Calculated properties

[r²SCAN+D3(BJ)] Al2PAs (Pmm2) (remark: doubtful: it includes the strain energy of another functional's geometry): E − E(P-4m2 order, 22% unlike pairs) = 0.385 meV/atom